DFT results

Within r2SCAN, initial state alone, clinopyroxene MgGeO3 (element: O) is found to have an average O 1s binding energy in the initial-state approximation of 526.90 eV and an initial-state ΔEB of O 1s (max − min over sites) of 1.44 eV.